Task: estimate the evGW0@r2SCAN result for orthorhombic SnPb₂S₃ (Pmmn) (+1% isotropic strain within the (001) plane).
Answer: calculated bandgap energy 1.21 eV

Task: estimate the PBEsol result for monoclinic SiSn (Cm) (-0.5% isotropic strain within the (001) plane).
Answer: energy relative to the unstrained structure 0.544 meV per atom and ⟨σ∥⟩ (tension positive) -0.595 GPa

Task: estimate the rev-vdW-DF2 result for monoclinic SnGeS₂Se₂ (Cm) (under biaxial strain of +2% in the (100) plane, other dimensions fixed) (remark: doubtful).
Answer: electron band mass 0.17 mₑ

Task: estimate the r²SCAN result for orthorhombic In₃Zr₂Sc (Cmmm) (-2.4% isotropic strain within the (010) plane).
Answer: longest Sc–neighbour distance in the first coordination sphere 3.164 angstrom and strain perpendicular to the (010) plane 2.215 %